Computed values

When interstitial H near the interface of amorphous Al2O3 on ZnO(11-20) (0.8 Å into the ZnO layer from interface 1, coordination 1 O (q = +1) and 2 Zn (q = -1)) is calculated with HSE06 (remark: one site in one model; shallow levels aren't counted; its depth differs with its charge), the stable charge state across the ZnO band gap is 1 e.